Computed values

Crystal; Symmetry; Case; Theory; Remark; Result
monoclinic ZrO2; P21/c; Hg on Zr's site, charge -2, atom: Zr with 7 O at 1.96 to 2.33 Å, 3.9 Å from the defect; r²SCAN; -; "ground-state partial charge on zirconium from Bader analysis 2.63 e; Δq_Bader(Zr) relative to the pristine bulk -0.03 e"
one Ga atom on free-standing monolayer 1T-SnS2 with two S vacancies, one in each face and as close as they can be; -; where it lands, in a periodic sheet of 46 atoms; HSE06+rVV10 on r2SCAN+rVV10 geometries; the spin state depends on the k-mesh; "energy of the highest occupied state referenced to the atom-side vacuum level -5.13 eV; LUMO level, with the atom-side vacuum level as zero -4.84 eV"
coincidence interface of tetragonal MoSi2(110) with N-terminated wurtzite AlN(000-1); -; 4:9 supercell match, relative rotation 0.1°, with the strain (-2.8% and -3.1%) applied to AlN; r2SCAN+rVV10; "not checked against measurements; an idealized interface; a lower structure may exist"; cleavage energy within the MoSi2, with the interfacial MoSi2 layer remaining attached 3.75 J m⁻²
gas-phase reaction Zr(OH)4 → Zr(OH)3 + OH; -; -; PBE0-D3(BJ); -; "Zr-L bond length in the reactant (L = leaving ligand, bound through O) 1.932 angstrom; Wiberg-Mayer bond order to the leaving group (total) 0.97; relaxed force constant of the breaking bond 270 N/m; Bader charge of the leaving ligand in the reactant -0.68 e; electronic dissociation energy with fragments kept at their geometries in the reactant 543 kJ mol⁻¹"